First-principles data

compound	functional	remark	log10 of the forward rate constant in s⁻¹ (200 °C)	log10 of the forward rate constant in s⁻¹ (300 °C)	log10 of the forward rate constant in s⁻¹ (400 °C)	log10 of the backward rate constant in s⁻¹ (300 °C, per site at unit coverages)
the reaction MoO2(CH3)Cl* → MoO2Cl* + CH3* on Mo(111)	harmonic transition-state theory on rev-vdW-DF2	this method missed its lab check on barriers	12.5	12.6	12.6	9.5
the reaction CH3C(O)O* → CH2C(O)O* + H* on Ru(10-11)	harmonic transition-state theory on RPBE//rev-vdW-DF2	-	-0.2	1.9	3.3	6.2